Simulation summary

We ran HSE06 hybrid DFT on Zn2Mg3Ag (No. 38) and found that its mean density of states in a window of roughly ±0.2 eV centred on EF is 0.212 states/eV per atom.